Tl2Se3(PF6)2 (P1, No. 1) was studied in HSE06, where its calculated E_g^dir equals 2.61 eV and its D_calc equals 3.91 g/cm^3.
chalcopyrite CuAlS2 (I-42d, No. 122) (carriers: electrons) was studied in PBEsol, with HSE06's band energies, where its percentage of n-type resistivity due to acoustic-phonon scattering, rounded to the nearest 5% equals 5 % and its electron density-of-states effective mass (HSE06) equals 0.50 m0.
Within PBEsol, NaSbF6 (P312, No. 149) is found to have a ΔE_f of -2.51 eV per atom. Experiment gives NaSbF6 (Fm-3m) a formation enthalpy of -2060 kJ/mol (298 K).
NbNi5Ga4 (R-3m, No. 166) was studied in r2SCAN (remark: the magnetic order is undecided), where its magnetic moment per atom equals 0.00 μ_B/atom.
Within r2SCAN, NaAl(CO3)2 (R-3, No. 148) is found to have a mean atomic volume of 9.7 Å^3/atom.
Li2HfN2 (P-3m1, No. 164) was studied in an optimally tuned hybrid (PBE-based, with a spin-orbit correction), where its excess of the minimum direct energy gap over E_g as predicted by the optimally tuned hybrid equals 0.87 eV.
Li3IrAl2 (P-3m1, No. 164) was studied in a learned potential, which relaxed it where DFT didn't, where its volume after relaxation with a machine-learning potential only equals 14.21 Å^3/atom, its ΔE_f (MLIP-only relaxation) equals -0.444 eV per atom and its energy above hull (E_hull) from relaxation with only a machine learning interatomic potential equals 53 meV per atom.
CaTiO3 (R-3, No. 148) (temperature: 600) was studied in r2SCAN, where its maximum directional lattice thermal conductivity at 600 K from the Boltzmann transport equation with r2SCAN equals 4.47 W m-1 K-1, its worst-direction phonon thermal conductivity k_ph at 600 K (Boltzmann transport, r2SCAN) equals 3.70 W m-1 K-1, its lattice thermal conductivity anisotropy ratio κ_max/κ_min at 600 K (BTE, r2SCAN) equals 1.21, its mean κ_lat at 600 K with no phonon–isotope scattering (r2SCAN phonon BTE) equals 4.22 W m-1 K-1, its average relative linewidth ⟨Γ/ω⟩ at 600 K from the r2SCAN phonon Boltzmann equation equals 5.9 % and its off-diagonal fraction κ_OD/κ_L at 600 K (BTE, r2SCAN) equals 21 %.
Within r2SCAN, CoNiBeSi (P4/nmm, No. 129) is found to have an incompressibility of 222 GPa.
Within r2SCAN+rVV10, Pb5Sb2Te5 (P3m1, No. 156) is found to have a D_calc of 7.87 g/cm^3, an energy relative to the most stable decomposition products of 40 meV per atom and a cohesive energy per atom of 3.17 eV per atom.
Within r2SCAN+D4, Cd2P2Se6 (R-3) is found to have an ε(0) of 11.8.
Within r2SCAN+rVV10, YbTe (Fm-3m, No. 225) is found to have a calculated energy band gap of 0.00 eV. In experiments on it, the optical gap is 1.8 eV (optical absorption).
Within HSE06, Li2BrO2(ClO2) (Cm, No. 8) is found to have a calculated energy band gap of 4.02 eV.
Within r2SCAN, Cu2ZrSeS2 (Pmma, No. 51) is found to have a D_calc of 5.26 g/cm^3, an energy relative to the most stable decomposition products of 41 meV per atom and a cohesive energy per atom of 4.60 eV per atom.
Ti2NH (P3m1, No. 156) was studied in PBEsol with the coupling to phonons, where its γ equals 2.92 mJ/(mol K²).
Pb6Sn(CO3)7 (R3, No. 146) was studied in r2SCAN, where its calculated energy band gap equals 3.68 eV.
FeSi-type PtGa was studied in PBEsol, where its ρ(300 K) for 8 nm × 8 nm wire equals 63.7 μΩ cm.
Zr6TcSb2 (P-62m, No. 189) was studied in r2SCAN, where its D_calc equals 7.51 g/cm^3, its energy relative to the most stable decomposition products equals 10 meV per atom, its cohesive energy per atom equals 5.64 eV per atom and its D(E_F) equals 0.87 per eV per atom.
CsBiMo2O8 (P-3m1, No. 164) was studied in DD-r2SCANH with spin-orbit coupling, where its calculated energy band gap equals 5.52 eV.
Within HSE06, calcite LuBO3 (R-3c) (remark: without LO-TO splitting) is found to have a top zone-centre optical mode of 1269 cm-1.
SnSe2 (I-42d, No. 122) was studied in r2SCAN+rVV10, where its ΔE_f equals -0.38 eV per atom. As measured, SnSe2 (P-3m1) has a formation enthalpy of -124.7 kJ/mol (298 K).
CoIrB2 (P-6m2, No. 187) was studied in r2SCAN, where its D_calc equals 12.18 g/cm^3, its cohesive energy per atom equals 6.26 eV per atom and its D(E_F) equals 0.199 per eV per atom.
CaPt2Si (I4/mcm) was studied in r2SCAN, from the optical spectrum, where its intraband plasma energy ħω_p equals 4.08 eV.
Within a learned potential, harmonic, on a structure that the potential relaxed and DFT didn't, IBrCl (P-1, No. 2) is found to have a frequency of the softest zone-centre optic mode with a machine-learning interatomic potential (negative when imaginary) of 41 cm-1, a highest Γ-point phonon frequency without LO-TO splitting (machine-learning potential) of 368 cm-1, a lowest phonon frequency at cell-doubling wavevectors from a machine-learning potential (negative if imaginary) of 19 cm-1, a frequency of the most unstable phonon mode with a machine-learned interatomic potential (negative, or 0 if all modes are stable) of 0 cm-1, a phonon ω_max (MLIP) of 374 cm-1 and a ⟨ω_ph⟩ (ML potential) of 109 cm-1.